DFT results

formula & space group & functional & result \\
\hline
La₂NiPt₃Ga₄ & #115 & r2SCAN & N(EF) 0.69 per eV per atom \\
CaScPd₂As₂ & #194 & r2SCAN & η of the EFG at As 0.00; absolute value of eQV_zz/h at the arsenic nucleus 18.6 MHz; highest nuclear quadrupole resonance frequency of arsenic 9.29 MHz \\
VMoSe₄ & #187 & r²SCAN+rVV10 & hull distance 3 meV per atom; atomization energy per atom 4.43 eV per atom; crystallographic density Dx 6.22 g cm⁻³ \\
Sc₂W₂Si₂C & #12 & r2SCAN & Sc 3d PDOS per atom integrated over occupied states 1.8; normalized first moment of the occupied Sc 3d projected density of states about EF -2.34 eV; W 5d PDOS per atom integrated over occupied states 5.1; normalized first moment of the occupied W 5d projected density of states about EF -3.13 eV; Si 3p PDOS per atom integrated over occupied states 3.1; normalized first moment of the occupied Si 3p projected density of states about EF -3.69 eV \\
PdPtBi₄ & #123 & r²SCAN+rVV10 & ε2^inter(0.5 eV) 127; ε2^inter(0.75 eV) 73; ε2^inter(1 eV) 33; ε2^inter(1.25 eV) 19; ε2^inter(1.5 eV) 14; ε2^inter(2 eV) 17 \\
Li₄CoPdO₆ & #5 & r²SCAN+U & minimum cobalt–oxygen bond distance d_min 1.89 Å; minimum palladium–oxygen bond distance d_min 2.00 Å; minimum lithium–oxygen bond distance d_min 2.01 Å \\
ordered BaTe₀.₅Se₀.₅ & #123 & r²SCAN+rVV10 & bulk modulus divided by modulus of rigidity 1.72; longitudinal sound velocity 3.56 km s⁻¹; speed of sound (transverse waves) 2.03 km s⁻¹; vm 2.26 km s⁻¹; Debye temperature θD 197 K; minimum lattice thermal conductivity 0.36 W/mK \\
DyCo₂In & #51 & r2SCAN & nearest-neighbour Co–Co distance 2.43 Å; minimum dysprosium–cobalt bond distance d_min 2.70 Å; minimum cobalt–indium bond distance d_min 2.79 Å \\
Sr2Mn(PO4)(P2O7) & P21/c & r²SCAN+U & magnetisation μ0M 0.22 T \\
Bi₂PdF₈ & #12 & r²SCAN+rVV10 & hole effective mass along the b axis 3.0 m₀; valence-band hole effective mass at an angle of 3° to a 3.5 m₀; hole effective mass at 3° from the normal to the ab plane 28 m₀ \\
CuZn3 & P63/mmc & r2SCAN & bare intraband plasma frequency ħω_p 9.28 eV; minimum unscreened plasma energy over polarizations 9.12 eV; lowest bulk plasmon energy 12.69 eV; absorptance averaged over the solar spectrum in the opaque limit 24 %; light transmittance τv of a 10 nm layer 17 %; spectral width of the indefinite-permittivity range 0.00 eV \\
Au₂MnSn & #123 & r2SCAN & plasma energy ħω_p 6.09 eV; Fermi-surface rms average of vF 9.59 ×10⁵ m/s; product of electrical resistivity ρ and carrier mean free path λ 13.5 ×10⁻¹⁶ Ω m²; minimum plasma frequency 5.54 eV; Drude plasma energy (maximum over directions) 6.35 eV; resistivity scaling figure of merit ρλ for the best axis 12.6 ×10⁻¹⁶ Ω m² \\
TlSb₃F₁₈ & #147 & r²SCAN+rVV10 & bulk modulus B0 21 GPa \\
Sr₅As₂P₆ & #12 & r²SCAN+rVV10 & stiffness matrix element C11 94.0 GPa; stiffness matrix element C12 26.0 GPa; stiffness matrix element C13 28.5 GPa; stiffness matrix element C22 99.9 GPa; stiffness matrix element C23 27.0 GPa; stiffness matrix element C33 89.7 GPa \\
Ce₄AuN₄Br₃ & #38 & HSE06 & computed minimum direct band gap 2.10 eV; computed Eg (with SOC) 2.02 eV; computed direct band gap with SOC 2.05 eV \\
Nb₂Ru₅SnB₂ & #127 & r2SCAN & ε2^inter(3 eV) 26; ε2^inter(5 eV) 13 \\
LiAc₂PuS₅ & #36 & r2SCAN & S 3p PDOS per atom integrated over occupied states 4.7; centre of gravity of the occupied S 3p states with respect to the top of the valence band -2.72 eV \\
Pt₅AgZn₆ & #65 & r2SCAN & plasma energy ħω_p 6.84 eV; Fermi-surface rms average of vF 11.0 ×10⁵ m/s; product of electrical resistivity ρ and carrier mean free path λ 12.2 ×10⁻¹⁶ Ω m²; minimum plasma frequency 5.94 eV; Drude plasma energy (maximum over directions) 8.28 eV; resistivity scaling figure of merit ρλ for the best axis 8.51 ×10⁻¹⁶ Ω m² \\
NaCa₃Sb₂H & #71 & r²SCAN+rVV10 & computed band gap 1.26 eV \\
Zr9In2Sn & P4/mmm & r2SCAN & L* (CIELAB colour) 79; a* 0.00; CIELAB yellow-blue coordinate b* 2; chroma in the CIE L*a*b* colour space 2 \\
Mg₂FeO₄ & #227 & r²SCAN+U & ratio of absorption cross-section to particle volume for a small sphere suspended in water at wavelengths of 400 to 700 nm 3.1 μm²/μm³; ratio of absorption cross-section to particle volume for a small sphere suspended in water at wavelengths of 700 to 1350 nm 39 μm²/μm³ \\
Ni₃Al₂ & #43 & r2SCAN & spectral width of the indefinite-permittivity range 0.00 eV; ⟨ε2^inter⟩ (800–2500 nm) 39 \\
Pd₂TaAl & #123 & r2SCAN & average Bader charge of Pd -1.42 e; average Bader charge of Ta 0.96 e; average Bader charge of Al 1.88 e \\
PbCuP₂O₇ & #14 & r2SCAN & volume 12.7 Å³/atom \\